Simulation summary

Formula, Space group, Theory, Result
KNa2Zn3Sb3, "P-62m, no. 189", HSEsol, volume 28.4 Å³ per atom
NaAlS2, "I4/mcm, no. 140", r²SCANh, volume 19.9 Å³ per atom
NaWF7, R3, r2SCAN, electronic permittivity by r2SCAN 2.06
HoMn2Si2, "I4/mmm, no. 139", r2SCAN, density 7.05 g/cm³; energy above competing phases -56 meV/atom; states at Fermi level 0.37 per eV per atom
Li3TaS4, I-42m, r²SCANh, formation energy -1.39 eV per atom
Cu2HgAlS4, "I-42m, no. 121", r2SCAN, density 5.07 g/cm³; energy above competing phases 27 meV/atom; cohesive energy 3.55 eV/atom; states at Fermi level 0.76 per eV per atom
B3O4F, "Ama2, no. 40", r2SCAN, net magnetic moment 0.00 μB per atom
δ-Ni5Ga3, -, r2SCAN, net magnetic moment 0.00 μB per atom